First-principles data

| Crystal | Symmetry | Theory | Formation energy per atom [eV atom⁻¹] |
|---|---|---|---|
| Ba2Y2O5 | P4/mmm | r²SCAN | -3.36 |
| ZnGe2O5 | P-1, triclinic | r²SCAN | -1.78 |
| Al5P2AsSb2 | Imm2 | PET-OMAD-S (machine-learned potential) | -0.31 |
| MgIrSn2 | Cmcm | GGA-PBEsol | -0.37 |